DFT results

C solute occupying an interstice in the Σ9 (114)/[1-10] symmetric tilt GB of bcc Mo, one C atom per 0.21 nm² of GB area, tension normal to the GB at 0 K, lateral lattice parameters fixed, 36-site bicrystal, minimum width 4.5 Å, GB spacing 14 Å, strain relative to the length of the clean bicrystal
functional: r2SCAN
remark: not fully relaxed
maximum void radius (center to nearest nucleus) at 21% strain: 3.2 Å
largest lateral slip between neighbouring atoms (at 21% strain): 0.4 Å

Ni substituting for W at the Σ7 (321)[-111] symmetric tilt grain boundary in bcc W, one Ni atom per 0.38 nm² of GB area, tension normal to the GB at 0 K, lateral lattice parameters fixed, 60-site bicrystal, minimum width 5.5 Å, GB spacing 13 Å, strain relative to the length of the clean bicrystal
functional: r2SCAN
remark: not fully relaxed
maximum void radius (center to nearest nucleus) at 12% strain: 2.7 Å
largest lateral slip between neighbouring atoms (at 12% strain): 1.5 Å

Σ5 (310)[001] symmetric tilt grain boundary in fcc Cu, pulled along its normal at 0 K with the lateral lattice held, 40-site bicrystal 3.6 Å across at its narrowest with boundaries 12 Å apart, 450 eV cutoff, strain counted from the clean bicrystal's length
functional: r2SCAN
remark: not fully relaxed
maximum void radius (center to nearest nucleus) at 18% strain: 2.5 Å
largest lateral slip between neighbouring atoms (at 18% strain): 1.2 Å